Calculated properties

CdK4P2 (space group R-3m), +3% uniaxial strain parallel to [0001] by MACE-MPA-0 (machine-learned potential) => energy difference ΔE with respect to the unstrained lattice 3.779 meV per atom, applied uniaxial stress (σ > 0 for tension) 1.083 GPa
GeO8Si2Sn (space group Pm), +0.8% uniaxial strain parallel to [001] by rigid-ion Morse (force field) => energy difference ΔE with respect to the unstrained lattice 0.603 meV per atom, applied uniaxial stress (σ > 0 for tension) 2.544 GPa